Calculated properties

| compound | space group | method | remark | ΔHf [eV per atom] |
|---|---|---|---|---|
| Hf2Ir2CoNiAl2 | P-4m2 | optB88-vdW | doubtful: it includes the strain energy of another functional's geometry | -0.8 |
| Co5PdHfGe4 | Amm2 | PET-OMat-S (machine-learned potential) | - | -0.3 |